Simulation summary

Task: estimate the r2SCAN, initial state alone result for C<sub>2</sub>Mn<sub>4</sub>Mo (C2/c, #15) (element: Mn).
Answer: mean initial-state estimate of the Mn 2p3/2 binding energy 638.37 eV and range of the initial-state estimates of Mn 2p3/2 over the sites 0.13 eV